TiS2 [P6_3/mmc], nanosheet, 3L by DFT-r2SCAN -> ionization potential 6.54 eV
β-MoB2 [R-3m], (11-20) surface, 9.1 Å film by PET-OMat-S (machine-learned potential) -> surface energy 3.03 J/m²
ordered K2Hf0.5Zr0.5F6 [C2] by DFT-PBEsol -> energy of mixing from K2HfF6 and K2ZrF6 in the C2/c structure 0.003 meV/atom
Zr6CN5 [Cmmm], O_N (site 3 of 3), 20% O doping by DFT-PBEsol -> density of states within about 0.4 eV of the Fermi level 0.336 states/eV per atom
Ti6NbN7 [R-3m] by DFT (LDA) -> density of states within about 0.4 eV of the Fermi level 0.434 states/eV per atom
MoTaS4 [P-6m2], neutral H interstitial, 24-atom cell, from the pure elements by DFT (LDA) (remark: doubtful: it includes the strain energy of another functional's geometry) -> formation energy -0.24 eV
Mg3H2Cl4 [I4/mmm], (100) surface, 14.6 Å film by PBE+D3 -> calculated band gap 4.13 eV
zinc-blende SiGe [F-43m] by DFT-PBEsol -> calculated band gap 0.52 eV [observed: Si0.5Ge0.5 (alloy, amorphous): optical gap = 1.43 eV (film, hydrogenated a-Si,Ge:H, about 50 at.% Ge, magnetron sputtered, Tauc plot)]
Zn5S2SeTe2 [Imm2], (010) surface, 8.2 Å film by DFT-PBE -> surface energy 0.27 J/m²
TaWMo3P5 [P3m1], V_Mo^0 (site 1 of 3), vs. pure elements, 30 atoms/cell by DFT (LDA) -> formation energy 2.60 eV
Cd2ZnTe3(100) slab [I-4m2], 9.0-Å-thick slab by DFT-PBEsol -> electron affinity 3.72 eV
rhombohedral Ca3SiO5 [R3m], N_O (site 6 of 9), 1 in every 15 substituted by RPBE -> net spin moment of the cell 1 μB, largest spin moment on one atom 0.633 μB
Si2CGe [P-4m2], Bi_Ge, 25% Bi doping by DFT-PBE -> density of states within about 0.4 eV of the Fermi level 0.250 states/eV per atom
Li3TlTe2Se [P4/mmm] by revPBE -> density of states within about 0.4 eV of the Fermi level 0.373 states/eV per atom, highest zone-centre vibration of the computed cell 280.2 cm⁻¹
cotunnite-type CaH2 [Pnma], La_Ca, 1 in every 8 substituted by DFT-PBEsol -> substitution energy 0.74 eV
ordered Hf0.5Zr0.5SnS4 [C2/m] by DFT-r2SCAN -> density 4.459 g/cm³, mean distance to the nearest neighbour 2.552 Å, mean distance from Zr to its 6 nearest neighbours 2.585 Å, mean distance from Hf to its 6 nearest neighbours 2.556 Å